Computed values

Q: What does DFT-r2SCAN give for Ca3Zn3Ga2 (space group Cmcm) (remark: metallic, and in good metals electrons carry most of the heat)?
A: The ratio of bulk modulus to shear modulus is 1.62, the longitudinal sound velocity vL is 4.51 km s⁻¹, the transverse acoustic velocity is 2.62 km s⁻¹, the mean sound velocity vm is 2.91 km s⁻¹, the Debye characteristic temperature is 309 K and the minimum lattice contribution to the thermal conductivity is 0.69 W m-1 K-1.

Q: What does DFT-r2SCAN give for orthorhombic strontium platinum silicide SrPt₅Si₂ (space group Immm)?
A: The imaginary dielectric function ε2 (interband only) at 0.5 eV is 39, the imaginary dielectric function ε2 (interband only) at 0.75 eV is 37, the imaginary dielectric function ε2 (interband only) at 1 eV is 38, the imaginary dielectric function ε2 (interband only) at 1.25 eV is 29, the imaginary dielectric function ε2 (interband only) at 1.5 eV is 26 and the imaginary dielectric function ε2 (interband only) at 2 eV is 18.

Task: estimate the r2SCAN+rVV10 shifted to the HSE06 gap result for monoclinic rubidium samarium terbium telluride Rb₃Sm₂TbTe₆ (space group C2/m).
Answer: index of refraction at 589 nm for light polarized perpendicular to the ab-plane 2.59, b-axis refractive index at 589 nm 2.89 and na(589 nm) 2.89

Q: What does DFT-r2SCAN give for rhombohedral Mg-Pt-Zn-Ga compound MgPt₂Zn₂Ga₂ (space group R3̄m)?
A: The ratio of absorption cross-section to particle volume for a small sphere suspended in water at wavelengths of 400 to 700 nm is 24 μm²/μm³ and the ratio of absorption cross-section to particle volume for a small sphere suspended in water at wavelengths of 700 to 1350 nm is 2.1 μm²/μm³.

Q: What does DFT-r2SCAN give for tetragonal zirconium ruthenium silicide Zr₃Ru₅Si₂ (space group P4/mbm)?
A: The formation enthalpy is -0.80 eV per atom.

Task: estimate the DFT-r2SCAN result for rhombohedral scandium ruthenium germanide Sc₄Ru₃Ge (space group R3̄m).
Answer: N(EF) 0.44 per eV per atom

Task: estimate the r2SCAN shifted to the HSE06 gap result for KCd2AlF8 (space group P2/m).
Answer: refractive index n (λ → ∞) 1.46, optical permittivity ε_opt 2.13, index of refraction at 589 nm 1.47, long-wavelength birefringence 0.028, birefringence Δn at 589 nm 0.029 and Abbe number (νd) 81

Task: estimate the DFT-r2SCAN result for SrNiP (space group P213).
Answer: ratio of absorption cross-section to particle volume for a small sphere suspended in water at wavelengths of 400 to 700 nm 22 μm²/μm³ and ratio of absorption cross-section to particle volume for a small sphere suspended in water at wavelengths of 700 to 1350 nm 7.5 μm²/μm³